Computed values

[HSE06] BaSrTa2N2O4 (space group Cm) (remark: doubtful: the cell and its end members may not have kept one structure): formation energy referenced to the Ima2 phases of SrTaNO2 and BaTaNO2 = 7.444 meV per atom